2×1-reconstructed Si(001) surface with its top layer of Ge, otherwise clean, reaction AsH* → As* + H* (decomposition of an adsorbed fragment; the group's H moves to a surface Ge atom that is bonded to its site) bridging neighbouring atoms of two dimers in one row (Ge and Ge), 2.36 nm² cell
functional: r2SCAN+rVV10
TS bond length of the new H-Ge bond: 1.72 Å
saddle-point distance R(As···H) of the bond broken in the reaction: 2.05 Å
lower limit for the imaginary reaction-coordinate frequency of the activated complex: 791 cm^-1